Simulation summary

formula	symmetry	system	theory	result
SnW2S6	#156	-1% equibiaxial strain in (0001)	HSE06+D3(BJ)	calculated smallest direct gap 1.976 eV
CuHg2AlSe4	Cm	-1% uniaxial strain along [001]	HSE06	calculated smallest direct gap 0.649 eV
rhombohedral silver bismuth selenide	#166	under 3 GPa pressure	HSE06	calculated smallest direct gap 1.467 eV; median energy of the optical transitions 3.198 eV
ZnPbSSe	#160	-	HSE06	calculated smallest direct gap 1.660 eV